Simulation summary

1. 180° domain wall parallel to (21-30) in ZnO (wurtzite, P6_3mc), kinked IDB*, kink spacing 2½ cells, migrating by kink motion, +4% biaxial strain perpendicular to the polar axis: HSE06 on r2SCAN+rVV10 geometries (remark: not checked against measurements; small changes of the gap are unreliable) calculated band gap (of a single domain, on the supercell's k-mesh) 2.50 eV, calculated band gap (with the walls, on the supercell's k-mesh) 2.50 eV, valence band edge relative to a single domain's 0.01 eV, conduction band edge relative to a single domain's 0.01 eV
2. c-BN, C-vacancy pair (C_B–Va_B), minimum-energy configuration at every charge state: DFT-HSE06 (remark: not checked against measurements) change in formation energy at a hydrostatic volume change of -1.5% (charge -1, Fermi level at the valence band top) 7 meV, change in formation energy at a hydrostatic volume change of +1.5% (charge -1, Fermi level at the valence band top) -18 meV, change in formation energy at -2% biaxial strain in the (001) plane in the most favourable orientation (charge -1, Fermi level at the valence band top) -218 meV, change in formation energy at +2% biaxial strain in the (001) plane in the most favourable orientation (charge -1, Fermi level at the valence band top) -356 meV, change in formation energy at -1% strain under uniaxial stress along [110] in the most favourable orientation (charge -1, Fermi level at the valence band top) -108 meV, change in formation energy at +1% strain under uniaxial stress along [110] in the most favourable orientation (charge -1, Fermi level at the valence band top) -90 meV
3. protonolysis channel of the gas-phase TaF5 + (CH3)2NNH2 reaction leading to Ta(CH3N(CH3)NH)F4 + HF: CCSD(T)//ωB97X-D3(BJ) (remark: the same calculation in ωB97M-V missed its lab check on activation energies; the saddle lies below the separated products; its basis overbinds saddles with such heavy atoms, so the barrier is probably too low) activation enthalpy at 298 K (from separated reactants, singlet path) -8.3 kJ/mol
4. Nb3Te4 [P63/m], after r2SCAN structural relaxation: DFT-PBEsol (remark: without dispersion, so weakly bound layers or chains may lie too far apart) product ρλ of resistivity and mean free path (constant mean free path, along a) 228 ×10⁻¹⁶ Ω m², product ρλ of resistivity and mean free path (constant mean free path, along c) 18.0 ×10⁻¹⁶ Ω m², product ρλ of resistivity and mean free path (constant mean free path, from the conductivity's mean over directions) 46.7 ×10⁻¹⁶ Ω m²
5. the reaction CH3OH* → CH2OH* + H* on Ru(0001) precovered with 1.9 (EtCp) per nm², 1.59 nm² cell: optB88-vdW//rev-vdW-DF2 (remark: the same calculation in rev-vdW-DF2 missed its lab check on clean surfaces' barriers) activation barrier from the adsorbed reactant 0.84 eV, reverse activation barrier from the separately adsorbed products 0.95 eV
6. gaseous Ru(CO)2(PH3)⁻, doublet, anion of: dicarbonyl(phosphine)ruthenium: ωB97X-D3(BJ) Ru-C distance (center to ligand) 1.863 Å, Ru-P distance 2.194 Å, C-Ru-C angle 128 degrees, C-Ru-P angle 94 degrees
7. low-density a-InGaZnO4 model with ρ = 5.53 g·cm⁻³, Ga atom (neighbours O at 1.83, 1.84, 1.86 and 1.90 Å; nearest metal Zn at 3.02 Å; 4.4 Å from the defect) at an O vacancy (charge +1; the missing O was bonded to 2 Ga and 2 Zn; nearest metals Zn at 1.8 Å, Ga at 2.1 Å, Ga at 2.4 Å, Zn at 2.6 Å and Ga at 3.1 Å): DFT-r2SCAN (remark: a learned potential made the glass; this form is never the stable one in HSE06) net s spin on the atom (in its PAW sphere) 0.002 electrons, net p spin on the atom (in its PAW sphere) 0.003 electrons, net d spin on the atom (in its PAW sphere) 0.002 electrons
8. tetragonal (P42/nmc) Hf0.5Zr0.5O2 doped with 6.25 at.% Ce (cation basis), in-plane cell vectors of the polar phase's (001) plane scaled by -1% biaxial strain, own orientation of lowest energy, one special quasi-random Hf15Zr15Ce2O64 cell: r2SCAN+rVV10 (remark: this method missed its lab check) mean static permittivity (at fixed strain) 50.4, static permittivity normal to the film (at fixed strain, with its fourfold axis in the film's plane) 68.7, lowest principal static permittivity (at fixed strain) 19.0, middle principal static permittivity (at fixed strain) 62.7, highest principal static permittivity (at fixed strain) 69.5
9. GaN (wurtzite), Er content 4.17% of cation sites, zero stress, one Ga46Er2N48 special quasirandom structure (SQS), single-domain: DFT (LDA) (remark: not checked against measurements) piezoelectric constant e33 0.91 C/m², piezoelectric constant e31 -0.48 C/m², piezoelectric constant e15 -0.33 C/m², piezoelectric constant e31,f of a clamped film -0.74 C/m²
10. NiAl [Pm-3m], W diffusion by exchange with a vacancy, substitutional on the Al site, paired with V_Al: RPBE on r2SCAN geometries (remark: the same calculation in r2SCAN missed its lab check) activation energy of diffusion at a fixed vacancy concentration 2.13 eV
11. m-Hf0.5Zr0.5O2 (P21/c), in-plane cell vectors of the polar phase's (111) plane scaled by -1% biaxial strain, own orientation of lowest energy, one special quasi-random Hf16Zr16O64 cell: r2SCAN+rVV10 (remark: the monoclinic phase is strongly distorted) volume per cation site 34.90 Å³, mean in-plane stress (positive if tensile) 0.1 GPa
12. amorphous SiO2 with an OH coverage of 4.1 nm⁻², etch step (*O)SiF3 + HF(g) + HF(g) → *OH + HF(g) + SiF4(g) (HF breaking the last Si-O back bond, with a second HF as the proton's relay; once the site has reacted with 2 HF), Si site with initial d(Si–F) = 1.57, 1.57, 1.57 Å and d(Si–O) = 1.59 Å, 1.45 nm² supercell: ωB97M-V//r2SCAN+rVV10 (remark: r2SCAN+rVV10 missed its lab check on barriers; a higher saddle may lie on the way; a lower path may exist; one patch of a glass that a learned potential made; one site of one small amorphous model; the surface is metastable, as it has a lower form) activation barrier (from the adsorbed state) 1.37 eV, transition-state energy (relative to the separated reactants) 0.15 eV, reverse barrier (from the adsorbed products) 0.86 eV, overall barrier (largest rise from any state to a later one, desorption included) 1.37 eV